MACE-MPA-0 (machine-learned potential) predicts that ordered Ti$_{2}$IrSi$_{1.5}$Ge$_{0.5}$ (space group Amm2) has a frequency of the lowest Γ-point optical mode (negative values denote imaginary frequencies) of 65.06 cm^-1.

MACE-MPA-0 (machine-learned potential) predicts that Ga$_{8}$N$_{3}$As$_{4}$Sb (space group P3m1) has a frequency of the lowest Γ-point optical mode (negative values denote imaginary frequencies) of 26.39 cm^-1.